Calculated properties

With r²SCAN+rVV10, we obtain for amorphous Zr₀.₂₉Ti₀.₂₈Sr₀.₂₃Si₀.₂O₁.₇₇ (remark: a learned potential made the glass) a mass density of 4.20 g/cm3.